Crystal & Symmetry & System & Theory & Spin polarisation near the Fermi level [%] & Maximum local spin moment [Bohr magnetons] \\
\hline
lanthanum chromium oxide LaCr$_{7}$O$_{12}$ & #204 & - & GGA-PBEsol & 99.87 & 3.119 \\
Ti2ScN & P63/mmc & on the lattice of Zr2ScN & GGA-PBEsol & -2.00 & 0.324 \\